Calculated properties

[optB86b-vdW on r²SCAN geometries] ScAl (Pm-3m), vacancy-mediated Co diffusion, on Sc's site, paired with a vacancy of Sc: μ(Co) at the transition state = 0.45 μB